According to PBEsol+D3(BJ), a two-dimensional (2D) nanosheet of Bi2 Se2 Te1 has an E_vac − E_VBM of 5.83 eV.